DFT results

At the r2SCAN level, La2MgO4 in Cmce, no. 64 shows an elastic constant C11 of 224 GPa, an elastic constant C12 of 94.0 GPa, an elastic constant C13 of 60.0 GPa, an elastic constant C22 of 263 GPa, an elastic constant C23 of 99.8 GPa and an elastic constant C33 of 188 GPa.
According to r2SCAN, CmHP4O12 in P-1, no. 2 has a theoretical E_g (direct) of 5.49 eV.
According to r2SCAN, Ti5P2 in C2/c, no. 15 has an interband ε_2 at 3 eV of 12 and an interband ε_2 at 5 eV of 9.3.
According to r2SCAN, Sc3IrIn3Ge2 in P-62m, no. 189 has a bare Drude plasma energy of 2.80 eV, a lowest principal unscreened plasma frequency of 2.70 eV, a lowest plasmon excitation energy of 14.31 eV, a solar energy absorption of an opaque layer of 51 %, a daylight transmission at 10 nm thickness of 22 % and a width of the photon-energy range with hyperbolic dispersion of 0.00 eV.
At the r2SCAN level, LaMg2AuGe in I4mm, no. 107 shows a color coordinate L* of 80, an a* value of 6, a colour coordinate b* of 2 and a chroma C* of 6.
At the HSE06 level, CaFeTaO5 in C2/c, no. 15 shows a magnitude of the largest Fe magnetic moment within atomic spheres of 3.79 μ_B and a magnitude of the largest O magnetic moment within atomic spheres of 0.15 μ_B.
According to r²SCAN+rVV10 shifted to the HSE06 gap, CsCuS4 in P212121, no. 19 has a n_∞ of 2.29, an optical permittivity ε_opt of 5.25, a RI at 589 nm of 2.47, a double refraction at long wavelengths of 0.498, a Δn at 589 nm of 0.668 and an Abbe coefficient of 7.2.
At the r2SCAN level, LaYIn in P63/mmc shows a shortest Y–In bond length of 3.19 Å and a shortest La–La distance of 3.47 Å.